| formula | theory | remark | result |
|---|---|---|---|
| K0.5Ag0.5TaO3/PbSnO3 heterostructure on a (001) K0.5Ag0.5TaO3 substrate | a dielectric-dependent hybrid + spin-orbit coupling | this method failed a lab check: barrier for electrons | barrier height for electrons going from K0.5Ag0.5TaO3 to PbSnO3 -0.025 eV |
| ZnCdSe (25% Zn)/Zn0.625Cd0.375Se0.6875Te0.3125 heterostructure on a (001) Hg0.1875Mg0.8125Se substrate | HSE06 + spin-orbit coupling | - | barrier height for electrons going from Zn0.25Cd0.75Se to Zn0.625Cd0.375Se0.6875Te0.3125 0.360 eV; barrier height for holes going from Zn0.25Cd0.75Se to Zn0.625Cd0.375Se0.6875Te0.3125 -0.378 eV; theoretical band gap of Zn0.25Cd0.75Se 1.530 eV; theoretical band gap of Zn0.625Cd0.375Se0.6875Te0.3125 1.512 eV |
| GaAs0.75P0.25/AlAs0.5625P0.4375 on GaP(110) | HSE06 + spin-orbit coupling | - | barrier height for electrons going from GaAs0.75P0.25 to AlAs0.5625P0.4375 -0.422 eV; barrier height for holes going from GaAs0.75P0.25 to AlAs0.5625P0.4375 0.710 eV; theoretical band gap of GaAs0.75P0.25 1.376 eV; theoretical band gap of AlAs0.5625P0.4375 1.664 eV |
| SrHf0.75Sn0.25O3/LaLuO3 heterostructure on a (001) SrHf0.75Sn0.25O3 substrate | a dielectric-dependent hybrid + spin-orbit coupling | this method failed a lab check: barrier for electrons | barrier height for electrons going from SrHf0.75Sn0.25O3 to LaLuO3 0.881 eV |